Computed values

NaSrVF6 [P312], neutral vanadium self-interstitial, calculated in a cell of 27 atoms | HSE06 hybrid DFT | theoretical largest E_g near the Fermi energy 2.678 eV | theoretical HOMO-LUMO gap 0.000 eV | total magnetic moment per cell 11 μ_B | maximum atom-resolved spin moment 2.459 μ_B
wolframite indium niobate, Na-on-In substitution (Na_In), site fraction 1/4 | HSE06 hybrid DFT | theoretical largest E_g near the Fermi energy 3.213 eV | theoretical HOMO-LUMO gap 0.158 eV | total magnetic moment per cell 2 μ_B | maximum atom-resolved spin moment 0.486 μ_B
MgZn2Te3 [Cc], I substituting for Te (site 3 of 3), 1 in 18 | HSE06 hybrid DFT | theoretical largest E_g near the Fermi energy 2.319 eV | theoretical HOMO-LUMO gap 0.000 eV
zinc-blende lithium bromide, Te-on-Br substitution (Te_Br), site fraction 1/27 | HSE06 hybrid DFT | theoretical largest E_g near the Fermi energy 3.164 eV | theoretical HOMO-LUMO gap 1.209 eV | total magnetic moment per cell 1 μ_B | maximum atom-resolved spin moment 0.552 μ_B [expt.: undoped LiBr (NaCl structure, Fm-3m): band gap 7.95 eV]
Hg2Zn4S5Se [P3m1], neutral antisite S on the Hg sublattice (S_Hg) (site 1 of 2), calculated in a cell of 36 atoms | r2SCANh | theoretical largest E_g near the Fermi energy 1.700 eV | theoretical HOMO-LUMO gap 1.700 eV
ordered Sc0.625Al0.375N [P4mm], neutral O at an interstitial site (O_i), calculated in a cell of 32 atoms | HSE06 hybrid DFT | theoretical largest E_g near the Fermi energy 1.437 eV | theoretical HOMO-LUMO gap 1.437 eV
Zr2SnPtS8 [P-3m1], vanadium-on-Pt substitution, site fraction 1/4 | HSE06 hybrid DFT | theoretical largest E_g near the Fermi energy 0.538 eV | total magnetic moment per cell 1 μ_B | maximum atom-resolved spin moment 1.395 μ_B
layered lithium niobite, Pd-on-Nb substitution (Pd_Nb), site fraction 1/8 | HSE06 hybrid DFT (remark: doubtful: the run may have ended in a false, metastable or unconverged electronic or spin state) | theoretical largest E_g near the Fermi energy 0.339 eV
Fr2AgBiCl6 [Fm-3m], neutral Cl vacancy (V_Cl), calculated in a cell of 30 atoms | revPBE0 (remark: doubtful) | theoretical largest E_g near the Fermi energy 2.056 eV
Ba2ZnO3 [C2/c], Si-on-O substitution (Si_O) (site 1 of 4), site fraction 1/12 | HSE12s | theoretical largest E_g near the Fermi energy 1.580 eV | theoretical HOMO-LUMO gap 1.580 eV
ordered Mg0.25Cd0.75Te [Cm] | PBE0 | theoretical largest E_g near the Fermi energy 2.539 eV | theoretical HOMO-LUMO gap 2.539 eV
InGeO3 [P-31m], As substituting for Ge, 1 in 6 | DFT (PBEsol) | theoretical largest E_g near the Fermi energy 0.799 eV | theoretical HOMO-LUMO gap 0.000 eV